{"formula": "Sr4Cu2O7", "sg": "P21/c", "case": "(10-4) surface plane", "xc": "r²SCAN+U", "specific surface energy [J m-2]": 0.90}
{"formula": "Rb2Te2", "sg": "P-62m", "case": "(11-20) surface plane", "xc": "r²SCAN+rVV10", "remark": "may be polar", "specific surface energy [J m-2]": 0.30}
{"formula": "Ba3In2O6", "sg": "I4/mmm", "case": "(110) surface plane", "xc": "r²SCAN", "specific surface energy [J m-2]": 0.93}
{"formula": "Ag3PSe4", "sg": "Pmn21", "case": "(010) surface plane", "xc": "r²SCAN+rVV10", "specific surface energy [J m-2]": 0.27}
{"formula": "HgGeSe", "sg": "P21/m", "case": "(001) surface plane", "xc": "r²SCAN+rVV10", "specific surface energy [J m-2]": 0.33}
{"formula": "CaMgO2", "sg": "Pmmn", "case": "(102) surface plane", "xc": "r²SCAN", "specific surface energy [J m-2]": 0.84}
{"formula": "SrSnBr4", "sg": "C2/m", "case": "(001) surface plane", "xc": "r²SCAN", "specific surface energy [J m-2]": 0.09}
{"formula": "ZrNi3Zn9", "sg": "C2/m", "case": "(001) surface plane, no spin", "xc": "r²SCAN", "specific surface energy [J m-2]": 1.39}
{"formula": "Ba8Bi4O3", "sg": "C2", "case": "(10-1) surface plane", "xc": "r²SCAN+rVV10", "specific surface energy [J m-2]": 0.52}
{"formula": "Dy2AlGe", "sg": "Amm2", "case": "(001) surface plane", "xc": "r²SCAN", "specific surface energy [J m-2]": 0.97}
{"formula": "Y5SnTe4", "sg": "I4/m", "case": "(110) surface plane", "xc": "r²SCAN", "specific surface energy [J m-2]": 0.61}
{"formula": "SrAu2Al2", "sg": "P4/nmm", "case": "(103) surface plane", "xc": "r²SCAN", "specific surface energy [J m-2]": 0.91}
{"formula": "CuGaTeS", "sg": "I212121", "case": "(012) surface plane", "xc": "r²SCAN+rVV10", "specific surface energy [J m-2]": 0.52}
{"formula": "ZrMn6Sn6", "sg": "P6/mmm", "case": "(10-10) surface plane", "xc": "r²SCAN", "specific surface energy [J m-2]": 1.00}
{"formula": "KBaYB6O12", "sg": "R3", "case": "(01-15) surface plane", "xc": "r²SCAN", "specific surface energy [J m-2]": 0.43}
{"formula": "BaZn2O3", "sg": "Cmc21", "case": "(010) surface plane", "xc": "r²SCAN+rVV10", "specific surface energy [J m-2]": 0.88}
{"formula": "Ba2Bi2O2Te3", "sg": "C2/m", "case": "(20-1) surface plane", "xc": "r²SCAN", "specific surface energy [J m-2]": 0.22}
{"formula": "Tm3MgRh4", "sg": "R-3m", "case": "(01-15) surface plane", "xc": "r²SCAN", "specific surface energy [J m-2]": 1.74}
{"formula": "Ga5As3Se3", "sg": "Cm", "case": "(110) surface plane", "xc": "r²SCAN", "remark": "may be polar", "specific surface energy [J m-2]": 0.66}
{"formula": "ordered Mg0.8Zn0.2Se", "sg": "R3m", "case": "(11-23) surface plane", "xc": "r²SCAN", "specific surface energy [J m-2]": 0.63}
{"formula": "ordered Mg0.5Cd0.5SnP2", "sg": "I-4", "case": "(001) surface plane", "xc": "r²SCAN", "specific surface energy [J m-2]": 0.80}
{"formula": "AlZr3N4", "sg": "Pm-3m", "case": "(310) surface plane", "xc": "r²SCAN", "specific surface energy [J m-2]": 1.39}
{"formula": "ordered Ge0.5Si0.5S2", "sg": "I-4", "case": "(110) surface plane, another cut", "xc": "r²SCAN+rVV10", "specific surface energy [J m-2]": 0.71}
{"formula": "Ti5CN4", "sg": "R-3m", "case": "(10-17) surface plane", "xc": "r²SCAN", "specific surface energy [J m-2]": 1.95}
{"formula": "Pt3S2", "sg": "R32", "case": "(10-14) surface plane", "xc": "r²SCAN", "remark": "perhaps lowered by a distortion", "specific surface energy [J m-2]": 0.25}
{"formula": "V13Re2", "sg": "P-1", "case": "(320) surface plane", "xc": "r²SCAN", "specific surface energy [J m-2]": 2.87}
{"formula": "Fe10Al6B", "sg": "P-31m", "case": "(2-1-12) surface plane", "xc": "r²SCAN", "specific surface energy [J m-2]": 1.96}
{"formula": "La4Te3", "sg": "I-43d", "case": "(100) surface plane", "xc": "r²SCAN", "specific surface energy [J m-2]": 0.75}
{"formula": "SbS", "sg": "P-3m1", "case": "(0001) surface plane", "xc": "r²SCAN+rVV10", "specific surface energy [J m-2]": 0.15}
{"formula": "Mo2B3", "sg": "Cmcm", "case": "(111) surface plane", "xc": "r²SCAN", "specific surface energy [J m-2]": 1.86}
{"formula": "Zr2MoIn", "sg": "P4/mmm", "case": "(001) surface", "xc": "r²SCAN", "specific surface energy [J m-2]": 1.47}
{"formula": "Ni2ZnSi2", "sg": "P-3m1", "case": "(11-20) surface plane, no spin", "xc": "r²SCAN", "specific surface energy [J m-2]": 1.32}